First-principles data

Task: estimate the HSE06 result for the carbon-titanium pair (CN–TiAl) in wurtzite AlN (charge -1, spin 1/2, about Cs symmetry, nucleus: N with 3 Al at 1.85 to 1.86 Å and 1 Ti at 2.10 Å, 2.1 Å from the atom with the most spin).
Answer: smallest-magnitude principal value of the ¹⁴N hyperfine tensor -0.46 MHz, ¹⁴N principal hyperfine coupling constant (middle by magnitude) -4.71 MHz, largest-magnitude principal value of the ¹⁴N hyperfine tensor -4.77 MHz and core polarisation term of the ¹⁴N isotropic HFCC -0.45 MHz